| compound | theory | remark | result |
|---|---|---|---|
| a single Rh adatom on bare CoSi2(111), ending in a Si-Co-Si trilayer | RPBE | the same calculation in r2SCAN+rVV10 missed its lab check on barriers | hopping diffusion barrier in the easiest direction 1.643 eV |
| a single Cu adatom on Cu(111) with Sb in a quarter of its top layer | RPBE | not checked against measurements; the added element's arrangement is assumed | hopping diffusion barrier in the easiest direction 0.222 eV; barrier for exchange with a surface atom 0.564 eV |
| single Si adatom on Si(111), with one H on each top Si atom | rev-vdW-DF2 | the same calculation in r2SCAN+rVV10 missed its lab check on barriers; it has partly or wholly broken a bond of the surface | hopping diffusion barrier in the easiest direction 1.182 eV |
| single Ru adatom on fcc Co(100) | r2SCAN+rVV10 | this method missed its lab check on barriers | hopping diffusion barrier in the easiest direction 0.760 eV; barrier for exchange with a surface atom 1.704 eV |
| single Ru adatom on one pseudomorphic layer of Ir grown on Rh(111) | DFT-PBEsol | not checked against measurements; functionals disagree on its spin; the added element's arrangement is assumed | hopping diffusion barrier in the easiest direction 0.324 eV |
| Mo monomer on Ta(110) | RPBE | the same calculation in r2SCAN+rVV10 missed its lab check on barriers | hopping diffusion barrier in the easiest direction 0.611 eV |
| single Ru adatom on one pseudomorphic layer of Rh grown on Ir(111) | r2SCAN+rVV10 | not checked against measurements; the added element's arrangement is assumed | hopping diffusion barrier in the easiest direction 0.202 eV |
| a single Ta adatom on bare TiN(100) | rev-vdW-DF2 | the same calculation in r2SCAN+rVV10 missed its lab check on barriers; the program warned about an electronic state | hopping diffusion barrier in the easiest direction 0.337 eV |